1. low-density a-InGaZnO4 (ρ = 5.53 g/cm³), O atom (neighbours Zn at 1.95 Å (which has 5 O), Zn at 1.97 Å (4 O), In at 2.11 Å (6 O), Zn at 2.30 Å (4 O); 2.5 Å from the defect) at interstitial H (charge -1; as H on metal; nearest metals Zn at 1.7 Å, In at 1.9 Å, Zn at 3.0 Å, Ga at 3.3 Å and Ga at 3.5 Å): DFT-r2SCAN (remark: such values missed their lab check; a learned potential made the glass; usually not the lowest form at this charge; the sign means little, as η is near 1) quadrupole coupling C_Q of ¹⁷O -2.44 MHz, field-gradient asymmetry η 0.96